With r2SCAN, we obtain for V_O near the a-Al<sub>2</sub>O<sub>3</sub>/a-In<sub>3</sub>GaZn<sub>2</sub>O<sub>8</sub> interface (site with 2 Al and 2 Zn neighbors in amorphous Al<sub>2</sub>O<sub>3</sub>, 0.4 Å away from interface 2) (remark: one site in one model; one charge is only metastable; a lower structure may be missing; the same calculation in HSE06 missed its lab check) a (+2/+1) charge transition level above the VBM of amorphous In<sub>3</sub>GaZn<sub>2</sub>O<sub>8</sub> of 3.35 eV and a (+2/0) charge transition level above the VBM of amorphous In<sub>3</sub>GaZn<sub>2</sub>O<sub>8</sub> of 2.34 eV. Calculations on a slab model of the orthorhombic Pca21 ZrO<sub>2</sub> (110) surface (free-standing, 8 cation layers) (polar axis along c, 1 H<sub>2</sub>O adsorbed on each surface per 37 Å² cell) with one-shot HSE06 on r²SCAN+rVV10 orbitals and geometries (remark: not checked against measurements; sensitive to the arrangement of H; the k-mesh can miss a band edge) yield an average bulk-based EA of the two surfaces of 1.51 eV. With ωB97M-V//r²SCAN+rVV10, we obtain for AlCl3 adsorbed on β-Si3N4(0001) with 6.0 OH and 6.0 NH per nm² (coverage 0.67 per nm², intact) (remark: not checked against measurements; counts from the monomer, though the vapour can be largely dimers; the surface is metastable, as it has a lower form; a bond of the surface opens) an electronic adsorption energy ΔE<sub>ads</sub>, exothermic negative of -2.25 eV. With r²SCAN-D4//ωB97X-D3(BJ), we obtain for the gas-phase dissociative ionization e⁻ + AlMe(NHtBu) → AlMe⁺ + NHtBu + 2 e⁻ (remark: not checked against measurements) a thermochemical reaction threshold ΔE(0 K) of 10.40 eV. With scalar-relativistic ωB97M-V, we obtain for the Zn + Zr system (two neutral atoms in free space) (for the lowest-energy unrestricted determinant found) (remark: unlike r2SCAN's) a net unpaired electron count at an internuclear distance of 1.4 Å of 2, a net unpaired electron count at an internuclear distance of 1.5 Å of 0.00 and a net unpaired electron count at an internuclear distance of 1.6 Å of 0.00. Calculations on the reaction aniline → NHPh* + H* (by N-H scission, opening one of the surface's Si-Si bonds) on Si(100)-(2×1):NH<sub>2</sub>,H (one pair per dimer, NH<sub>2</sub> confined to one side of the dimer row) (1.18 nm² supercell) with r²SCAN+rVV10 (remark: the saddle covers only part of the step) yield a d<sub>TS</sub>(H–Si) of the bond formed in the reaction of 2.34 Å, a d<sub>TS</sub>(N–Si) of the bond formed in the reaction of 1.98 Å, a d<sub>TS</sub>(N–H) of the bond cleaved in the reaction of 1.04 Å, a Si-Si distance at the transition state, for a bond that the reaction breaks of 3.28 Å, a lower bound on the imaginary frequency along the reaction coordinate at the transition state of 119 1/cm and a ZPE contribution to the energy of the transition state measured from the separated reactants of 0.04 eV. Calculations on tetragonal Ta<sub>3</sub>Ca<sub>2</sub>Li<sub>2</sub>O<sub>10</sub> (I4/mmm, tetragonal) (r2SCAN-relaxed structure) with PBEsol yield a ballistic-limit conductance per cross-sectional area, current crossing the (001) plane of 0.0202 ×10¹⁵ S/m², a ballistic-limit conductance per cross-sectional area, current crossing the (100) plane of 0.225 ×10¹⁵ S/m², a ballistic-limit conductance per cross-sectional area, current crossing the (110) plane of 0.221 ×10¹⁵ S/m², a ballistic-limit conductance per cross-sectional area, current crossing the (101) plane of 0.223 ×10¹⁵ S/m² and a ballistic-limit conductance per cross-sectional area, current crossing the (111) plane of 0.220 ×10¹⁵ S/m². With RPBE + a Boltzmann size-effect model, we obtain for Hf2PbC (P63/mmc) (averaged over orientations, single crystal with fully diffuse surfaces) (remark: not checked against measurements; its bulk resistivity comes from a calculation that missed its lab check) a resistivity at 295 K for a film thickness of 5 nm of 52.5 uOhm cm, a resistivity at 295 K for a film thickness of 10 nm of 40.5 uOhm cm, a resistivity at 295 K for a film thickness of 20 nm of 34.2 uOhm cm and a resistivity at 295 K for a film thickness of 50 nm of 30.6 uOhm cm.